DFT results

Task: estimate the PET-OMAD-S (machine-learned potential) result for Ti2TaNbV2N6 (C2).
Answer: highest zone-centre vibration of the computed cell 700.7 cm⁻¹ and energy of mixing from TiNbVN3 and TiTaVN3 in the Imm2 structure -1.770 meV/atom

Q: What does GGA-PBEsol give for a Hf_{Nb} center in NbSi2 (P3_112) (1 of 9 replaced)?
A: The substitution energy is 0.17 eV.

Q: What does r²SCAN give for a V_{In} (q = 0) center in InGaP2 (P3m1) (supercell size: 36 atoms)?
A: The mean outward shift of the defect site's first shell of neighbours is -0.272 Å and the largest shift of a host atom is 0.337 Å.

Q: What does LDA give for a Bi_{S} center in WS2 (P6_3/mmc) (1 of 16 replaced) (remark: doubtful: it includes the strain energy of another functional's geometry)?
A: The substitution energy is 3.08 eV.

Q: What does WC give for hexagonal Gd2O3 (0001) (P-3m1) (6.0 Å thick film) (remark: doubtful: it includes the strain energy of another functional's geometry)?
A: The surface energy is 0.91 J/m2.

Task: estimate the RPBE result for a Ti_{Sr} (q = 0) center in cubic SrTiO3 (supercell size: 40 atoms).
Answer: largest spin moment on one atom 1.381 μB

Q: What does SevenNet-l3i5 (machine-learned potential) give for InScAl2O6 (P2_1/c)?
A: The formation energy is -2.60 eV/atom.

Q: What does PBE+D4 give for a neutral As interstitial in wurtzite AlAs (P63mc) (36-atom cell, Al-rich) (remark: doubtful: it includes the strain energy of another functional's geometry)?
A: The formation energy is 3.72 eV.